DFT results

formula & symmetry & case & method & remark & result \\
\hline
HfZr4C2N3 & Cm, monoclinic & neutral V_{Zr} (site 1 of 4), 30 atoms per supercell & r2SCAN+rVV10 & - & electronic density of states near the Fermi level (within about 0.4 eV) 0.207 states/eV per atom \\
VTaO4 & Pmn21, orthorhombic & - & DFT-LDA & - & mass density 7.784 g/cm3; lattice parameter along the a axis 2.959 angstrom; c 4.614 angstrom \\
Si3C2Ge & C2221 & (110) surface, 4.6 Å film & DFT (PBE) & - & electron affinity (EA) 4.2 eV \\
(110)-oriented MnFe surface & P4/mmm, tetragonal & film thickness 5.1 Å & DFT-LDA & doubtful & calculated bandgap energy 0.0 eV \\
Janus PtSSe & - & ultrathin sheet, thickness of 2 layers & DFT-LDA & doubtful & E_vac − E_VBM 4.9 eV \\
Li2TaNbO6 & R3, rhombohedral & - & MACE-MPA-0 (machine-learned potential) & - & compression modulus 106 GPa \\
(0001)-oriented InGaO3 surface & R-3, rhombohedral & film thickness 14.1 Å & DFT (PBEsol) & - & electron affinity (EA) 4.5 eV \\
SrAlGe & P-6m2 & (11-20) surface, 6.5 Å film & DFT (r2SCAN) & doubtful: it includes the strain energy of another functional's geometry & specific surface energy 0.9 J/m^2 \\
Sc4Ga3AlN8 & Cm, monoclinic & - & WC & - & directionally averaged hole effective mass (harmonic mean) 0.617 m_0 \\
SnSi6C7 & R3m, rhombohedral & B_{C} (site 2 of 7), with 14.3% boron & DFT (r2SCAN) & - & lattice parameter along the a axis 3.134 angstrom; c 55.64 angstrom; average of the 4 shortest interatomic distances from the doping site 2.131 angstrom; relative change in mean atomic volume 1.528 % \\
(11-20)-oriented WTiC2 surface & R-3m, rhombohedral & film thickness 4.6 Å & DFT (PBEsol) & - & avg. NN distance r_NN 2.079 angstrom; distance between the top and bottom atomic planes of the slab 3.111 angstrom; minimum nearest-neighbour distance 2.035 angstrom \\
β-Si3N4 & P63/m & (0001) surface, 4.4 Å film & RPBE & - & E_vac − E_VBM 5.7 eV \\